Computed values

Cr(C6H6)(CO)3 in the solid state, molecular solid, P21/m, 2 f.u. per primitive cell / rev-vdW-DF2 / Cr-C bond length (avg.) 2.094 angstrom / nearest O–H distance between neighboring molecules 2.48 angstrom / nearest C–H distance between neighboring molecules 2.78 angstrom / nearest O–C distance between neighboring molecules 3.12 angstrom / nearest Cr–O distance between neighboring molecules 4.35 angstrom